Relaxed structures from a DFT study of these cases:
- an N dangling bond (backed by three Ga) with O in place of the N near the interface of Si3N4 on the polar faces of GaN
- an N dangling bond (backed by three Ga) near the interface of Si3N4 on the polar faces of GaN

They can include metastable forms and reference structures, such as a clean host or a free molecule. Learned potentials proposed many of the starting structures, and made any amorphous part.

A periodic cell (Ga75H20N145OSi50), relaxed in r2SCAN:
291
Lattice="11.4786 0 0 -0.4415 11.4701 0 -0.2932 -0.2245 23.9293" pbc="T T T"
N 10.16 1.232 0.455
N 0.036 6.63 0.539
N 9.185 4.408 0.684
N 1.69 0.435 0.836
N 7.01 1.956 0.773
N 3.843 2.714 0.835
N 0.766 3.567 0.834
N 6.137 4.978 0.756
N 2.163 8.86 0.82
N 10.527 9.641 0.769
N 4.306 11.091 0.786
N 3.066 5.784 0.854
N 8.309 7.372 0.908
N 5.27 8.099 0.862
O 7.445 10.42 0.966
Ga 8.747 2.506 1.25
Ga 10.14 7.841 1.338
Ga 9.233 10.981 1.302
Ga 6.544 0.256 1.388
Ga 0.41 1.682 1.361
Ga 5.701 3.163 1.394
Ga 10.954 4.877 1.414
Ga 7.848 5.574 1.446
Ga 4.763 6.27 1.397
Ga 1.787 7.031 1.356
Ga 0.838 10.187 1.377
Ga 3.376 0.905 1.456
Ga 2.591 4.092 1.456
Ga 7.008 8.651 1.479
Ga 3.912 9.338 1.485
N 0.362 1.745 3.334
N 8.8 2.509 3.261
N 10.971 4.835 3.333
N 1.696 7.092 3.341
N 10.112 7.851 3.298
N 9.224 10.942 3.276
N 6.541 0.191 3.352
N 3.477 0.951 3.402
N 5.661 3.259 3.353
N 2.576 4.008 3.398
N 7.878 5.557 3.366
N 4.822 6.322 3.367
N 7.006 8.629 3.399
N 3.91 9.364 3.4
N 0.818 10.126 3.351
Ga 7.016 1.99 3.939
Ga 1.686 0.452 3.984
Ga 10.096 1.241 3.982
Ga 3.906 2.738 4.019
Ga 0.809 3.514 3.992
Ga 9.212 4.274 3.973
Ga 6.107 5.031 4.005
Ga 3.031 5.813 3.972
Ga -0.049 6.605 4.008
Ga 8.348 7.348 3.988
Ga 5.242 8.09 4.032
Ga 2.124 8.863 4.013
Ga 10.534 9.649 3.964
Ga 7.46 10.43 3.976
Ga 4.354 11.159 4.035
N 10.096 1.226 5.944
N 7.01 1.985 5.912
N 0.813 3.513 5.947
N 9.217 4.278 5.924
N 6.118 5.034 5.947
N 3.026 5.809 5.937
N 8.342 7.351 5.933
N 10.531 9.651 5.923
N 7.457 10.416 5.933
N 1.691 0.458 5.955
N 3.906 2.746 5.969
N -0.064 6.586 5.954
N 5.234 8.099 5.969
N 2.133 8.878 5.961
N 4.35 11.161 5.98
Ga 7.886 5.559 6.55
Ga 6.565 0.208 6.586
Ga 3.452 0.966 6.61
Ga 0.383 1.734 6.616
Ga 8.764 2.494 6.574
Ga 5.678 3.244 6.581
Ga 2.581 4.027 6.593
Ga 10.982 4.791 6.584
Ga 4.789 6.304 6.587
Ga 1.715 7.088 6.587
Ga 10.102 7.88 6.588
Ga 7.007 8.63 6.564
Ga 3.901 9.373 6.597
Ga 0.811 10.152 6.613
Ga 9.216 10.913 6.597
N 6.551 0.195 8.548
N 8.76 2.498 8.528
N 5.671 3.239 8.533
N 10.994 4.792 8.536
N 7.882 5.569 8.489
N 4.791 6.291 8.535
N 1.72 7.09 8.529
N 10.11 7.906 8.539
N 6.999 8.63 8.508
N 3.896 9.358 8.538
N 3.45 0.967 8.566
N 0.391 1.73 8.589
N 2.58 4.021 8.551
N 0.818 10.149 8.584
N 9.216 10.91 8.559
Ga 9.206 4.303 9.121
Ga 6.131 5.019 9.149
Ga -0.053 6.603 9.133
Ga 8.336 7.356 9.115
Ga 5.237 8.084 9.133
Ga 10.088 1.229 9.188
Ga 6.995 1.979 9.181
Ga 3.901 2.751 9.209
Ga 0.836 3.516 9.236
Ga 3.017 5.802 9.194
Ga 2.138 8.86 9.216
Ga 7.445 10.399 9.181
Ga 4.322 11.142 9.168
Ga 1.71 0.443 9.275
Ga 10.547 9.68 9.277
N 9.198 4.341 11.045
N 8.346 7.378 11.03
N 10.064 1.243 11.128
N 6.994 1.96 11.15
N 6.143 4.985 11.102
N 3.008 5.803 11.14
N -0.059 6.636 11.053
N 5.248 8.047 11.071
N 4.28 11.093 11.105
N 3.898 2.757 11.165
N 0.83 3.528 11.234
N 2.148 8.833 11.174
N 7.431 10.394 11.15
N 1.719 0.427 11.257
N 10.555 9.742 11.311
Ga 10.961 4.868 11.649
Ga 6.478 0.155 11.714
Ga 8.775 2.564 11.693
Ga 7.872 5.624 11.713
Ga 4.8 6.252 11.705
Ga 10.092 7.898 11.732
Ga 7 8.587 11.702
Ga 3.935 9.282 11.747
Ga 0.353 1.711 11.846
Ga 5.669 3.217 11.771
Ga 1.676 7.051 11.813
Ga 3.491 0.963 11.858
Ga 2.606 4.052 11.921
Ga 9.128 11 11.863
Ga 0.931 10.104 12.005
H 3.753 1.111 13.438
H 0.211 1.515 13.383
N 6.105 -0.012 13.547
N 8.945 2.946 13.546
N 10.793 5.197 13.582
N 8.082 5.775 13.631
N 5.016 6.099 13.602
N 9.996 7.819 13.631
N 6.984 8.282 13.593
N 1.402 7.122 13.737
N 4.06 8.677 13.742
N 2.954 4.27 13.797
N 9.026 -0.015 13.93
N 5.581 3.127 13.862
H -0.014 4.532 13.999
N 1.565 9.809 13.958
H 6.554 3.375 14.083
Si 9.149 4.569 14.078
H 4.262 9.615 14.124
Si 8.399 7.419 14.154
Si 5.498 7.608 14.199
Si -0.219 6.833 14.265
H 0.449 2.651 14.45
Si 4.56 4.643 14.355
Si 2.384 8.33 14.481
H 9.326 10.959 14.479
Si 5.603 1.319 14.579
Si 6.961 11.161 14.622
Si 8.836 1.706 14.707
N 0.552 3.393 15.147
N 7.259 1.363 15.28
Si 2.176 3.897 15.265
Si 0.89 10.587 15.253
N 1.518 0.794 15.505
N 9.204 4.321 15.745
N 10.666 10.633 15.68
N 3.367 2.726 15.845
N 4.659 0.446 15.906
N 10.098 1.828 15.905
N 5.696 7.644 15.912
N 8.466 7.855 15.865
N 6.593 10.166 15.938
N -0.389 6.781 16.016
N 4.711 4.819 16.088
Si 10.614 3.451 16.169
N 2.805 8.033 16.169
Si -0.106 0.793 16.283
Si 3.02 1.163 16.277
H 9.043 5.109 16.358
N 1.953 5.245 16.398
Si 7.038 8.583 16.465
Si 9.804 7.576 16.903
Si 4.374 7.917 16.904
N 1.285 10.015 16.895
Si 5.274 10.854 16.93
Si 4.539 3.326 16.981
H 6.425 2.046 17.073
Si 3.448 5.38 17.204
Si 0.5 5.742 17.154
Si -0.367 10.186 17.302
N 4.245 9.567 17.534
N 11.072 4.198 17.611
Si 2.509 9.157 17.603
N 5.693 2.343 17.725
H 6.808 6.036 17.839
N 2.593 1.336 17.926
N 10.301 8.905 17.948
N -0.147 0.305 18.006
N 9.394 6.425 18.093
N 4.063 6.685 18.103
N 6.854 0.102 18.197
N 3.496 3.986 18.198
N 7.077 8.762 18.181
H 2.044 0.596 18.337
N 0.601 6.736 18.59
H 8.739 2.124 18.657
Si 7.923 5.979 18.798
Si 2.672 2.714 18.936
Si 7.364 10.347 18.933
Si 10.059 3.873 19.049
N 9.642 2.192 19.122
Si 5.911 1.258 19.163
N 8.352 4.411 19.332
N 2.103 8.838 19.337
Si 10.359 0.671 19.422
Si 10.562 6.501 19.378
N 8.98 10.661 19.517
Si 10.104 9.284 19.653
Si 4.276 6.263 19.827
Si 6.504 8.113 19.751
Si 1.604 7.255 19.941
N 4.978 -0.087 19.968
N 1.298 3.012 19.964
N 3.814 2.281 20.12
N 10.927 4.963 20.075
N 5.426 4.886 20.167
N 2.563 5.845 20.27
N 7.496 6.837 20.258
N 9.89 7.759 20.328
N 4.89 7.906 20.287
N 6.4 2.459 20.374
Si 7.115 4.023 20.435
N 6.655 9.73 20.382
N 2.137 0.306 20.506
Si 1.124 4.639 20.61
N -0.032 9.874 20.607
Si 1.711 10.05 20.585
Si 3.771 0.722 20.799
Si 4.895 3.352 20.755
Si 4.782 9.717 20.826
N 10.984 0.923 21.14
Si 1.126 1.585 21.054
H -0.391 10.69 21.119
Si 8.689 7.346 21.484
H 0.164 8.219 21.521
N 0.703 7.354 21.56
N 3.119 9.86 21.684
Si 7.225 10.045 22.048
N 8.361 0.244 22.201
N 7.365 4.29 22.173
N 0.774 4.816 22.32
N 4.516 3.624 22.413
N 9.553 6.003 22.362
N 8.185 8.683 22.376
N 5.495 10.108 22.441
N 4.068 0.924 22.477
Si 9.796 1.237 22.504
N 1.672 2.288 22.538
N 10.117 3.016 22.526
H 7.578 0.785 22.592
H 5.493 6.111 22.557
Si -0.161 6.224 22.645
Si 8.97 4.381 22.835
Si 5.787 4.714 22.934
Si 3.425 2.395 23.044
Si 0.378 3.34 23.041
Si 4.027 10.808 22.964
H 1.929 8.633 23.727
H 10.163 9.393 23.677
H 7.983 7.312 23.823
H 4.989 7.933 23.771

A periodic cell (Ga75H20N145OSi50, charge +2), relaxed in r2SCAN:
291
Lattice="11.4786 0 0 -0.4415 11.4701 0 -0.2932 -0.2245 23.9293" pbc="T T T"
N 10.158 1.234 0.453
N 0.031 6.635 0.537
N 9.181 4.411 0.684
N 7.006 1.959 0.766
N 3.841 2.719 0.835
N 0.76 3.572 0.836
N 6.132 4.981 0.753
N 2.161 8.866 0.815
N 10.524 9.646 0.765
N 4.301 11.096 0.787
N 1.686 0.449 0.882
N 3.057 5.788 0.894
N 8.304 7.374 0.907
N 5.266 8.104 0.858
O 7.442 10.423 0.955
Ga 8.739 2.51 1.258
Ga 10.13 7.848 1.343
Ga 9.227 10.982 1.307
Ga 6.546 0.26 1.394
Ga 0.385 1.7 1.377
Ga 5.703 3.167 1.402
Ga 10.945 4.882 1.422
Ga 4.778 6.281 1.402
Ga 1.766 7.049 1.369
Ga 0.829 10.177 1.38
Ga 3.393 0.914 1.471
Ga 2.579 4.076 1.468
Ga 7.846 5.578 1.451
Ga 7.006 8.657 1.482
Ga 3.911 9.342 1.49
N 0.359 1.749 3.339
N 8.796 2.513 3.261
N 10.967 4.839 3.335
N 1.693 7.096 3.341
N 10.109 7.856 3.298
N 0.816 10.134 3.345
N 9.221 10.946 3.275
N 6.539 0.196 3.352
N 3.473 0.956 3.406
N 5.658 3.262 3.354
N 2.572 4.015 3.401
N 7.874 5.561 3.366
N 4.815 6.325 3.363
N 7.002 8.633 3.398
N 3.907 9.369 3.4
Ga 7.014 1.993 3.947
Ga 1.682 0.457 3.996
Ga 10.088 1.244 3.987
Ga 3.907 2.744 4.027
Ga 0.802 3.521 4.001
Ga 9.207 4.278 3.978
Ga 6.105 5.034 4.009
Ga 3.028 5.819 3.985
Ga -0.056 6.609 4.013
Ga 8.344 7.353 3.992
Ga 5.24 8.097 4.034
Ga 2.123 8.871 4.017
Ga 10.528 9.655 3.967
Ga 7.457 10.433 3.981
Ga 4.354 11.162 4.04
N 10.094 1.231 5.946
N 7.007 1.99 5.915
N 9.214 4.282 5.925
N 6.114 5.039 5.948
N 3.023 5.814 5.941
N 8.341 7.356 5.933
N 10.531 9.656 5.923
N 7.455 10.42 5.934
N 1.689 0.463 5.958
N 3.903 2.751 5.972
N 0.812 3.518 5.95
N -0.065 6.59 5.955
N 5.231 8.102 5.968
N 2.13 8.883 5.961
N 4.347 11.167 5.982
Ga 6.564 0.213 6.588
Ga 3.45 0.971 6.614
Ga 0.38 1.738 6.621
Ga 8.762 2.499 6.577
Ga 5.677 3.25 6.584
Ga 2.579 4.032 6.598
Ga 10.978 4.796 6.586
Ga 7.884 5.564 6.551
Ga 4.788 6.309 6.591
Ga 1.712 7.093 6.59
Ga 10.1 7.885 6.588
Ga 7.006 8.634 6.564
Ga 3.899 9.377 6.598
Ga 0.808 10.157 6.617
Ga 9.215 10.918 6.598
N 6.55 0.199 8.55
N 8.76 2.503 8.53
N 5.669 3.243 8.537
N 10.993 4.797 8.539
N 7.881 5.574 8.49
N 4.79 6.296 8.539
N 1.719 7.094 8.532
N 10.109 7.91 8.54
N 6.998 8.633 8.508
N 3.895 9.362 8.54
N 3.449 0.973 8.571
N 0.391 1.734 8.593
N 2.579 4.026 8.557
N 0.819 10.156 8.589
N 9.216 10.916 8.559
Ga 9.204 4.307 9.118
Ga 6.131 5.025 9.146
Ga -0.055 6.608 9.131
Ga 8.335 7.362 9.112
Ga 5.238 8.09 9.131
Ga 10.087 1.234 9.187
Ga 6.996 1.982 9.178
Ga 3.9 2.756 9.207
Ga 0.833 3.521 9.234
Ga 3.016 5.807 9.192
Ga 2.137 8.866 9.212
Ga 7.446 10.402 9.175
Ga 4.322 11.146 9.164
Ga 1.709 0.45 9.277
Ga 10.545 9.685 9.271
N 9.198 4.345 11.047
N 8.346 7.383 11.032
N 10.067 1.249 11.131
N 6.144 4.991 11.104
N 3.01 5.806 11.149
N -0.06 6.642 11.055
N 5.249 8.051 11.073
N 7.434 10.396 11.146
N 4.281 11.097 11.105
N 6.995 1.961 11.152
N 3.899 2.762 11.173
N 0.831 3.535 11.239
N 2.148 8.836 11.176
N 1.724 0.436 11.27
N 10.555 9.746 11.312
Ga 10.959 4.873 11.643
Ga 6.483 0.153 11.702
Ga 8.776 2.568 11.691
Ga 7.875 5.629 11.704
Ga 4.805 6.257 11.697
Ga 10.091 7.904 11.725
Ga 7.001 8.593 11.697
Ga 3.934 9.286 11.736
Ga 5.677 3.223 11.759
Ga 1.674 7.056 11.803
Ga 3.5 0.966 11.852
Ga 0.351 1.718 11.85
Ga 2.607 4.054 11.903
Ga 9.13 11.005 11.853
Ga 0.926 10.109 11.991
H 3.824 1.135 13.446
H 0.207 1.54 13.392
N 6.108 -0.033 13.538
N 8.934 2.952 13.549
N 10.785 5.202 13.582
N 8.075 5.784 13.632
N 5.016 6.1 13.607
N 9.994 7.816 13.631
N 6.981 8.291 13.596
N 1.407 7.109 13.741
N 4.056 8.674 13.745
N 2.97 4.275 13.816
N 9.026 -0.012 13.929
N 5.586 3.131 13.868
H -0.025 4.533 13.992
N 1.556 9.796 13.959
H 6.563 3.366 14.082
Si 9.142 4.572 14.078
H 4.26 9.616 14.117
Si 8.395 7.428 14.156
Si 5.497 7.62 14.2
Si -0.224 6.83 14.265
H 0.447 2.668 14.45
Si 4.595 4.64 14.367
Si 5.595 1.307 14.542
Si 2.386 8.329 14.474
H 9.327 10.961 14.472
Si 6.964 11.155 14.613
Si 8.829 1.705 14.701
N 0.545 3.407 15.155
N 7.247 1.358 15.267
Si 2.156 3.924 15.285
Si 0.88 10.58 15.251
N 1.513 0.79 15.497
N 9.197 4.332 15.749
N 10.658 10.634 15.681
N 4.652 0.461 15.896
N 10.089 1.834 15.905
N 3.338 2.749 15.856
N 5.696 7.644 15.915
N 8.465 7.859 15.868
N 6.588 10.168 15.937
N -0.387 6.787 16.02
N 4.725 4.82 16.099
Si 10.601 3.457 16.174
N 2.808 8.032 16.173
Si -0.117 0.796 16.277
Si 3.011 1.163 16.261
H 9.034 5.123 16.357
N 1.958 5.264 16.414
Si 7.038 8.586 16.466
Si 9.803 7.581 16.905
Si 4.379 7.918 16.909
N 1.277 10.013 16.894
Si 5.278 10.868 16.92
Si 4.544 3.331 16.982
H 6.423 2.04 17.074
Si 3.459 5.389 17.214
Si 0.489 5.75 17.161
Si -0.374 10.19 17.303
N 4.232 9.58 17.516
N 11.071 4.204 17.616
Si 2.498 9.16 17.608
N 5.676 2.32 17.718
H 6.812 6.036 17.839
N 2.584 1.342 17.912
N -0.146 0.31 18.006
N 10.298 8.908 17.953
N 9.399 6.433 18.103
N 4.069 6.692 18.111
N 6.843 0.102 18.198
N 3.496 3.985 18.196
N 7.069 8.766 18.184
H 1.976 0.625 18.285
N 0.601 6.739 18.6
H 8.737 2.13 18.666
Si 7.926 5.981 18.797
Si 2.673 2.708 18.937
Si 7.359 10.351 18.936
N 9.642 2.197 19.125
Si 10.06 3.874 19.053
Si 5.894 1.25 19.17
N 8.359 4.417 19.338
N 2.105 8.838 19.337
Si 10.357 0.676 19.423
Si 10.565 6.507 19.389
N 8.976 10.668 19.516
Si 10.098 9.295 19.651
Si 4.282 6.269 19.835
Si 6.507 8.121 19.754
Si 1.608 7.257 19.944
N 4.976 -0.1 19.973
N 1.314 3.013 19.977
N 3.84 2.266 20.093
N 10.942 4.965 20.077
N 5.429 4.888 20.159
N 2.568 5.848 20.274
N 7.503 6.844 20.259
N 9.884 7.767 20.336
N 4.894 7.908 20.292
N 6.404 2.464 20.359
Si 7.123 4.024 20.439
N 6.657 9.734 20.388
N 2.135 0.308 20.497
Si 1.14 4.641 20.619
N -0.035 9.872 20.609
Si 1.709 10.052 20.585
Si 4.896 3.354 20.75
Si 3.768 0.716 20.799
Si 4.782 9.713 20.836
N 10.981 0.92 21.141
Si 1.121 1.579 21.058
H -0.397 10.684 21.13
Si 8.685 7.347 21.499
H 0.165 8.227 21.525
N 0.69 7.352 21.551
N 3.112 9.86 21.686
Si 7.223 10.053 22.057
N 8.355 0.251 22.205
N 7.361 4.29 22.172
N 0.781 4.816 22.327
N 4.508 3.625 22.404
N 9.553 5.999 22.357
N 8.181 8.687 22.381
N 5.491 10.109 22.445
N 4.063 0.924 22.474
Si 9.792 1.238 22.511
N 1.665 2.277 22.547
N 10.117 3.018 22.521
H 5.483 6.109 22.549
H 7.578 0.785 22.619
Si -0.164 6.223 22.653
Si 8.966 4.379 22.84
Si 5.784 4.715 22.936
Si 3.425 2.394 23.047
Si 0.37 3.338 23.045
Si 4.024 10.811 22.97
H 1.929 8.636 23.723
H 10.157 9.396 23.673
H 7.973 7.312 23.823
H 4.988 7.939 23.767

A periodic cell (Ga75H20N145OSi50, charge +1, net moment 1 μB), relaxed in r2SCAN:
291
Lattice="11.4786 0 0 -0.4415 11.4701 0 -0.2932 -0.2245 23.9293" pbc="T T T"
N 10.159 1.234 0.456
N 0.034 6.633 0.541
N 9.183 4.411 0.688
N 7.008 1.959 0.773
N 3.841 2.717 0.838
N 0.764 3.57 0.837
N 6.134 4.98 0.759
N 2.162 8.864 0.82
N 10.525 9.643 0.77
N 4.303 11.095 0.788
N 1.689 0.441 0.857
N 3.061 5.786 0.891
N 8.307 7.373 0.91
N 5.268 8.102 0.863
O 7.443 10.423 0.965
Ga 8.743 2.508 1.255
Ga 10.135 7.845 1.342
Ga 9.23 10.982 1.305
Ga 6.545 0.26 1.392
Ga 0.399 1.689 1.369
Ga 5.701 3.165 1.401
Ga 10.95 4.879 1.42
Ga 4.775 6.277 1.404
Ga 1.772 7.044 1.367
Ga 0.834 10.184 1.379
Ga 3.382 0.908 1.465
Ga 2.583 4.079 1.467
Ga 7.848 5.577 1.451
Ga 7.008 8.655 1.482
Ga 3.911 9.341 1.489
N 0.36 1.746 3.339
N 8.798 2.51 3.264
N 10.969 4.836 3.338
N 1.694 7.093 3.345
N 10.11 7.852 3.301
N 9.222 10.943 3.279
N 6.54 0.192 3.354
N 3.475 0.952 3.407
N 5.659 3.26 3.358
N 2.574 4.009 3.404
N 7.876 5.557 3.37
N 4.818 6.322 3.369
N 7.004 8.629 3.402
N 3.908 9.365 3.402
N 0.816 10.128 3.35
Ga 7.015 1.99 3.944
Ga 1.684 0.453 3.989
Ga 10.092 1.241 3.985
Ga 3.906 2.739 4.026
Ga 0.805 3.515 3.999
Ga 9.21 4.275 3.978
Ga 6.106 5.031 4.009
Ga 3.029 5.814 3.981
Ga -0.053 6.606 4.013
Ga 8.346 7.349 3.992
Ga 5.241 8.093 4.035
Ga 2.123 8.866 4.017
Ga 10.531 9.651 3.967
Ga 7.458 10.43 3.979
Ga 4.354 11.159 4.039
N 10.094 1.226 5.948
N 7.008 1.985 5.917
N 9.215 4.278 5.928
N 3.024 5.808 5.943
N 8.341 7.35 5.937
N 10.53 9.65 5.926
N 7.455 10.415 5.936
N 1.689 0.458 5.958
N 3.904 2.746 5.974
N 0.812 3.513 5.952
N 6.115 5.034 5.951
N -0.065 6.585 5.958
N 5.232 8.097 5.972
N 2.131 8.877 5.964
N 4.348 11.161 5.984
Ga 6.563 0.208 6.588
Ga 3.45 0.965 6.613
Ga 0.381 1.733 6.619
Ga 8.763 2.494 6.576
Ga 5.677 3.244 6.584
Ga 2.579 4.026 6.597
Ga 10.98 4.791 6.587
Ga 7.884 5.559 6.552
Ga 4.788 6.303 6.591
Ga 1.713 7.087 6.591
Ga 10.1 7.88 6.59
Ga 7.006 8.629 6.565
Ga 3.899 9.372 6.599
Ga 0.809 10.151 6.616
Ga 9.215 10.913 6.598
N 8.76 2.497 8.531
N 5.669 3.237 8.54
N 10.993 4.791 8.54
N 7.88 5.567 8.493
N 4.789 6.289 8.542
N 1.719 7.087 8.535
N 10.108 7.904 8.542
N 6.997 8.627 8.511
N 3.894 9.356 8.542
N 6.55 0.193 8.552
N 3.448 0.965 8.572
N 0.39 1.728 8.593
N 2.579 4.019 8.559
N 0.818 10.147 8.588
N 9.215 10.909 8.561
Ga 9.204 4.301 9.121
Ga -0.055 6.602 9.134
Ga 8.335 7.355 9.115
Ga 5.236 8.083 9.134
Ga 10.086 1.227 9.188
Ga 6.996 1.976 9.18
Ga 3.9 2.748 9.208
Ga 0.832 3.514 9.235
Ga 6.13 5.019 9.15
Ga 3.015 5.8 9.196
Ga 2.136 8.859 9.215
Ga 7.446 10.396 9.179
Ga 4.322 11.139 9.168
Ga 1.708 0.442 9.277
Ga 10.545 9.678 9.274
N 9.197 4.339 11.048
N 8.344 7.376 11.033
N 10.065 1.241 11.132
N 6.142 4.984 11.109
N -0.06 6.635 11.057
N 5.246 8.043 11.075
N 4.281 11.089 11.108
N 6.995 1.956 11.153
N 3.899 2.751 11.173
N 0.829 3.527 11.241
N 3.008 5.796 11.155
N 2.147 8.828 11.177
N 7.432 10.39 11.15
N 1.718 0.425 11.263
N 10.554 9.739 11.312
Ga 10.957 4.868 11.648
Ga 6.48 0.149 11.71
Ga 8.776 2.562 11.694
Ga 7.874 5.623 11.712
Ga 4.802 6.251 11.703
Ga 10.089 7.897 11.731
Ga 7 8.586 11.7
Ga 3.933 9.279 11.745
Ga 5.674 3.214 11.761
Ga 1.672 7.05 11.811
Ga 3.491 0.953 11.859
Ga 0.351 1.708 11.85
Ga 2.608 4.041 11.9
Ga 9.13 10.997 11.859
Ga 0.926 10.1 12
H 3.76 1.109 13.44
H 0.211 1.532 13.391
N 6.117 -0.021 13.546
N 8.937 2.946 13.55
N 10.782 5.198 13.583
N 8.071 5.776 13.636
N 5.005 6.098 13.611
N 9.994 7.816 13.632
N 6.98 8.282 13.595
N 1.409 7.099 13.746
N 4.056 8.672 13.746
N 2.978 4.252 13.824
N 9.035 -0.019 13.931
N 5.589 3.123 13.88
H -0.029 4.53 13.997
N 1.554 9.79 13.96
H 6.569 3.363 14.08
Si 9.14 4.568 14.082
H 4.257 9.612 14.124
Si 8.397 7.42 14.158
Si 5.495 7.616 14.205
Si -0.226 6.829 14.269
Si 4.604 4.639 14.378
H 0.453 2.667 14.453
Si 2.384 8.323 14.487
H 9.337 10.956 14.477
Si 5.628 1.309 14.572
Si 6.973 11.15 14.62
Si 8.843 1.701 14.705
N 0.545 3.41 15.153
N 7.268 1.355 15.282
Si 2.149 3.932 15.301
Si 0.888 10.581 15.253
N 1.523 0.793 15.496
N 10.667 10.637 15.683
N 9.195 4.325 15.751
N 4.661 0.471 15.897
N 10.102 1.833 15.905
N 3.335 2.763 15.867
N 5.696 7.645 15.916
N 8.465 7.857 15.868
N 6.591 10.166 15.94
N -0.391 6.785 16.019
N 4.729 4.824 16.104
Si 10.603 3.458 16.178
N 2.806 8.032 16.176
Si -0.105 0.796 16.283
Si 3.023 1.164 16.26
H 9.032 5.115 16.361
N 1.956 5.269 16.413
Si 7.039 8.584 16.471
Si 9.802 7.581 16.909
Si 4.377 7.928 16.91
N 1.285 10.019 16.896
Si 5.28 10.864 16.931
Si 4.559 3.34 16.998
H 6.434 2.049 17.079
Si 3.456 5.396 17.216
Si 0.49 5.755 17.166
Si -0.367 10.19 17.306
N 4.242 9.582 17.526
N 11.074 4.205 17.616
Si 2.507 9.164 17.609
N 5.697 2.343 17.727
H 6.812 6.038 17.843
N 2.597 1.348 17.912
N -0.138 0.312 18.007
N 10.3 8.91 17.951
N 9.397 6.43 18.1
N 4.073 6.696 18.111
N 6.853 0.107 18.199
N 3.496 3.987 18.193
N 7.075 8.765 18.186
H 1.993 0.627 18.284
N 0.599 6.744 18.598
H 8.738 2.13 18.669
Si 7.925 5.983 18.804
Si 2.673 2.713 18.942
Si 7.364 10.352 18.937
N 9.646 2.198 19.121
Si 10.06 3.879 19.056
Si 5.91 1.258 19.175
N 8.356 4.415 19.338
N 2.107 8.842 19.338
Si 10.361 0.676 19.425
Si 10.562 6.508 19.389
N 8.982 10.668 19.515
Si 10.104 9.29 19.656
Si 4.282 6.273 19.839
Si 6.507 8.119 19.759
Si 1.606 7.261 19.946
N 4.98 -0.086 19.971
N 1.306 3.017 19.969
N 3.829 2.279 20.109
N 10.933 4.967 20.08
N 5.425 4.888 20.164
N 2.566 5.849 20.269
N 7.497 6.84 20.263
N 9.889 7.766 20.335
N 4.893 7.912 20.295
N 6.405 2.463 20.377
Si 7.12 4.026 20.441
N 6.657 9.736 20.386
N 2.138 0.314 20.496
Si 1.129 4.644 20.616
N -0.03 9.879 20.607
Si 1.712 10.057 20.584
Si 3.772 0.722 20.801
Si 4.899 3.354 20.759
Si 4.784 9.722 20.832
N 10.985 0.926 21.141
Si 1.125 1.585 21.058
H -0.39 10.692 21.123
Si 8.689 7.351 21.492
H 0.168 8.224 21.526
N 0.705 7.357 21.562
N 3.118 9.869 21.684
Si 7.226 10.051 22.055
N 8.36 0.251 22.202
N 7.363 4.295 22.177
N 0.781 4.819 22.327
N 4.511 3.629 22.414
N 9.554 6.006 22.364
N 8.185 8.689 22.381
N 5.495 10.113 22.445
N 4.066 0.928 22.478
Si 9.795 1.241 22.509
N 1.67 2.287 22.542
N 10.118 3.02 22.527
H 7.577 0.792 22.592
H 5.486 6.112 22.558
Si -0.161 6.228 22.65
Si 8.97 4.385 22.84
Si 5.787 4.717 22.939
Si 3.424 2.397 23.048
Si 0.375 3.342 23.044
Si 4.027 10.813 22.968
H 1.927 8.634 23.727
H 10.158 9.393 23.678
H 7.978 7.312 23.826
H 4.99 7.936 23.772
